Calculated properties

| compound | symmetry | case | functional | result | experiment |
|---|---|---|---|---|---|
| monoclinic Y2OS2 | P21/c, monoclinic | tellurium substitutional on sulfur (Te_S) (5-fold site), 1 out of 16 | r2SCAN | length of lattice vector a 8.382 Å; cell parameter along the b axis 6.922 Å; c 6.894 Å; average distance from the dopant site to its 5 nearest neighbors 2.983 Å; volume change per atom 2.164 % | - |
| La2CuO4 | Cmce | Fe substituting for Cu, 1 in 4 | r2SCAN | length of lattice vector a 5.346 Å; cell parameter along the b axis 12.99 Å; c 5.555 Å; average distance from the dopant site to its 4 nearest neighbors 1.940 Å; volume change per atom 1.241 % | - |
| monoclinic SnPb4Se4Te | Cm, monoclinic | - | r2SCAN | length of lattice vector a 7.615 Å; cell parameter along the b axis 4.396 Å; c 18.12 Å | - |
| monoclinic Ga4CdSb4Se | Cm, monoclinic | tellurium substitutional on antimony (Te_Sb) (site 2 of 4), 1 out of 12 | r2SCAN | length of lattice vector a 7.556 Å; cell parameter along the b axis 4.373 Å; c 17.89 Å; average distance from the dopant site to its 4 nearest neighbors 2.765 Å; volume change per atom 1.480 % | - |
| monoclinic PdPtTe2Se2 | Pc, monoclinic | iodine substitutional on tellurium (I_Te) (next to 1 Pd, 2 Pt and 1 Se), 1 out of 8 | PBEsol | length of lattice vector a 6.378 Å; cell parameter along the b axis 6.365 Å; c 6.383 Å; average distance from the dopant site to its 4 nearest neighbors 2.869 Å; volume change per atom 0.926 % | - |
| monoclinic ZnSr2O3 | C2/c, monoclinic | - | r2SCAN | length of lattice vector a 5.598 Å; cell parameter along the b axis 10.89 Å; c 11.91 Å; interaxial angle β in the conventional cell 93.99 degrees | - |
| tetragonal Zn4NiRh3 | P4/mmm, tetragonal | - | r2SCAN | length of lattice vector a 2.967 Å; c 11.70 Å | - |
| rhombohedral V2TaC2 | R-3m, rhombohedral | - | r2SCAN | length of lattice vector a 3.020 Å; c 21.02 Å | - |
| monoclinic Zn2Cd3S5 | Cm, monoclinic | indium substitutional on cadmium (In_Cd) (site 2 of 3), 1 out of 9 | r2SCAN | length of lattice vector a 6.931 Å; cell parameter along the b axis 4.004 Å; c 16.89 Å; average distance from the dopant site to its 4 nearest neighbors 2.539 Å; volume change per atom 1.089 % | - |
| tetragonal WVGe4 | P4/mmm, tetragonal | - | r2SCAN | length of lattice vector a 3.290 Å; c 8.177 Å; mass density 9.853 g cm⁻³; mean nearest-neighbour distance 2.650 Å; smallest interatomic separation 2.580 Å | - |
| monoclinic WP4 | C2/c, monoclinic | tellurium substitutional on phosphorus (Te_P) (next to 2 P and 2 W), 1 out of 24 | r2SCAN | length of lattice vector a 5.365 Å; cell parameter along the b axis 11.20 Å; c 6.027 Å; average distance from the dopant site to its 4 nearest neighbors 2.564 Å; volume change per atom 3.398 % | - |
| L21 Co2MnSi | - | - | PBEsol | length of lattice vector a 5.560 Å; mass density 7.764 g cm⁻³; mean nearest-neighbour distance 2.407 Å; mean Si–neighbor distance (8 nearest neighbors) 2.407 Å | a = 5.654 Å (bulk) |
| monoclinic Ga2Zn4Sc | P2/m, monoclinic | - | r2SCAN | length of lattice vector a 3.955 Å; cell parameter along the b axis 3.888 Å; c 7.580 Å; mass density 6.570 g cm⁻³; mean nearest-neighbour distance 2.537 Å; mean Sc–neighbor distance (16 nearest neighbors) 3.193 Å | - |
| tetragonal Ga5CoSr | P4/mmm, tetragonal | lanthanum substitutional on strontium (La_Sr), 1 out of 4 | r2SCAN | length of lattice vector a 4.293 Å; c 7.000 Å; average distance from the dopant site to its 12 nearest neighbors 3.085 Å; volume change per atom -0.014 % | - |
| rhombohedral Al8PAs3Sb4 | R3m, rhombohedral | - | r2SCAN | length of lattice vector a 4.174 Å; c 82.02 Å | - |
| trigonal Ta2SrBa3O9 | P-3m1, trigonal | sulfur substitutional on oxygen (S_O) (6-fold site), 1 out of 27 | r2SCAN | length of lattice vector a 6.038 Å; c 7.492 Å; average distance from the dopant site to its 2 nearest neighbors 2.538 Å; volume change per atom 2.352 % | - |
| tetragonal Zr4HfC4N | I4/mmm, tetragonal | - | r2SCAN | length of lattice vector a 3.304 Å; c 23.42 Å; mass density 7.867 g cm⁻³; mean nearest-neighbour distance 2.306 Å; smallest interatomic separation 2.267 Å | - |
| monoclinic Zn3Cd2SSe4 | C2, monoclinic | - | r2SCAN | length of lattice vector a 12.92 Å; cell parameter along the b axis 5.811 Å; c 9.100 Å | - |
| InGa2AlP4 | I-4 | Sn substituting for Al, 1 in 5 | r2SCAN | length of lattice vector a 5.609 Å; c 11.15 Å; average distance from the dopant site to its 4 nearest neighbors 2.567 Å; volume change per atom 1.599 % | - |
| rhombohedral zinc selenide | R3m, rhombohedral | - | HSE06 | length of lattice vector a 4.029 Å; c 39.56 Å; mass density 5.172 g cm⁻³; mean nearest-neighbour distance 2.468 Å; smallest interatomic separation 2.467 Å | ZnSe (F-43m): density = 5.26 g/cm³ (300 K) |
| tetragonal Ca3AsClBr2 | P4/mmm, tetragonal | germanium substitutional on arsenic (Ge_As), 1 out of 4 | r2SCAN | length of lattice vector a 5.837 Å; c 5.960 Å; average distance from the dopant site to its 6 nearest neighbors 2.961 Å; volume change per atom 0.673 % | - |
| BaMg2Sb2 | I4/mmm | - | r2SCAN | length of lattice vector a 4.573 Å; c 14.81 Å | - |
| tetragonal Pb4SSe3 | P4/mmm, tetragonal | chlorine substitutional on selenium (Cl_Se) (site 2 of 2), 1 out of 12 | r2SCAN | length of lattice vector a 4.340 Å; c 12.27 Å; average distance from the dopant site to its 6 nearest neighbors 3.173 Å; volume change per atom 0.321 % | - |
| tetragonal AlLi2BS4 | I-4, tetragonal | germanium substitutional on boron (Ge_B), 1 out of 8 | r2SCAN | length of lattice vector a 5.502 Å; c 9.378 Å; average distance from the dopant site to its 4 nearest neighbors 2.358 Å; volume change per atom 2.206 % | - |